optB88-vdW//r2SCAN+rVV10 predicts that the reaction RuCpEt(CO)2 → C9H9O2Ru* + H* (by C-H scission; RuCpEt(CO)2 = dicarbonyl(cyclopentadienyl)(ethyl)ruthenium) on clean molybdenum (110) surface (cell footprint 1.12 nm²) (remark: not checked against measurements) has a reaction energy from the separated reactants to the adsorbed products of -4.19 eV. RPBE//rev-vdW-DF2 predicts that the H-elimination step cyclo[C(CH)CHCHCHCH]* → cyclo[C(C)CHCHCHCH]* + H* on an Ru(0001) slab (remark: not checked against measurements) has a reaction energy relative to isolated adsorbed species, without coadsorbate interactions of -0.23 eV.